Computed values

PET-OMat-S (machine-learned potential) gives orthorhombic ordered HgS$_{0.5}$Se$_{0.5}$ in Pmc2$_1$ a volume of 28.9 Å³/atom.
MACE-MPA-0 (machine-learned potential) gives monoclinic palladium nickel silicide PdNi$_7$Si$_8$ in Pm (remark: without LO-TO splitting) an ω$_{max}$(Γ) of 386 1/cm.
PBE+D3(BJ) gives monoclinic vanadium tin sulfide VSnS$_4$ in P2/m (-3% equibiaxial strain in (100)) a volume of 19.0 Å³/atom.
DFT (PBE) gives trigonal ordered Si$_{1.5}$Sn$_{0.5}$C in P3m1 (-2.4% equibiaxial strain in (0001)) a N(E) within ~0.2 eV of E$_F$ of 0.134 states/eV per atom, a ΔE vs. the undeformed cell of 10.89 meV atom⁻¹ and an avg. in-plane stress (+ = tension) of -4.863 GPa.
DFT (PBEsol) gives orthorhombic HInO$_2$ in Pmn2$_1$ (under biaxial strain of -3.6% in the (001) plane, other dimensions fixed) (remark: doubtful) a hole effective mass m$_h$* harmonically averaged over directions of 1.447 m_e.
DFT (r2SCAN) predicts that tetragonal rhenium molybdenum oxide ReMoO$_6$ in P4/nmm (-3% equibiaxial strain in (001)) has a volume of 13.4 Å³/atom.
DFT (PBE) gives hexagonal ordered Ta$_{0.5}$Nb$_{0.5}$N in P-6m2 a volume of 10.9 Å³/atom.
DFT (r2SCAN) predicts that Ba3Ti2ZrO9 in Cmmm (-2.4% biaxial strain in the (001) plane) has a longest Ti–X distance (X = first-shell neighbor) of 2.079 Å and a strain perpendicular to the (001) plane of 1.663 %.
PET-MAD-S 1.6 (machine-learned potential) predicts that tetragonal ordered Mg$_{0.5}$Zn$_{0.5}$Se in P-4m2 (-0.5% equibiaxial strain in (100)) has a ΔE vs. the undeformed cell of 0.395 meV atom⁻¹ and an avg. in-plane stress (+ = tension) of -0.512 GPa.
PBE+D3 gives rhombohedral HAsS$_3$ in R-3 a volume of 16.9 Å³/atom.
DFT (r2SCAN) gives monoclinic hafnium chromium oxide HfCrO$_4$ in P2$_1$/c a net magnetic moment μ of 0.33 Bohr magnetons per atom.
DFT (PBE) predicts that orthorhombic cerium nickel silicide CeNi$_4$Si in Cmmm (under biaxial strain of +1.5% in the (001) plane, other dimensions fixed) (remark: doubtful) has a N(E) within ~0.2 eV of E$_F$ of 1.098 states/eV per atom.
PET-OMat-S (machine-learned potential) predicts that trigonal barium lanthanum aluminum oxide Ba$_2$LaAl$_3$O$_9$ in P-3m1 has a volume of 11.9 Å³/atom.
DFT (PBE) gives tetragonal B$_2$S$_2$Te in I4$_1$md a CBM effective mass of 0.95 m_e.
DFT-LDA gives CsBa2PCl2 in P-6m2 a theoretical electronic band gap of 1.13 eV.
PBE+D3(BJ) predicts that monoclinic SeS in P2 has an a-axis lattice constant of 4.782 Å, a density of 3.891 g/cm³, a mean distance to the closest neighbouring atom of 2.203 Å, a β angle of the conventional unit cell of 90.16 ° and a longest S–X distance (X = first-shell neighbor) of 2.294 Å. In experiments on SeS (phase not stated), the density is 3.2 g/cm³.